Computed values

* InP [F-43m], ordered alloy with Sn on 1 of 8 In sites, neutral In7SnP8 cell of symmetry F-43m, in shear on (111) along [11-2], other stresses relaxed: r2SCAN meta-GGA strain energy at 1.4% shear strain 0.3 meV atom⁻¹, strain energy at 3.5% shear strain 1.8 meV atom⁻¹, strain energy at 7% shear strain 6.4 meV atom⁻¹, strain energy at 10.5% shear strain 13.3 meV atom⁻¹, strain energy at 14% shear strain 22.3 meV atom⁻¹, strain energy at 17.5% shear strain 33.7 meV atom⁻¹
* SiC [F-43m, #216], under [110] uniaxial compressive stress: r2SCAN meta-GGA (remark: past the first instability in r2SCAN) energy increase ΔE over the unstrained state at 24% compressive strain 1299.2 meV atom⁻¹